r²SCAN run on K2IrCl5·H2O [Pnma] finished: computed band gap = 2.20 eV
r²SCAN run on SnCu2Ca2 [C2/c] finished: lightness (L*) = 81, color coordinate a* = 0.00, CIELAB b* (+ yellow, − blue) = 6, C*_ab = 6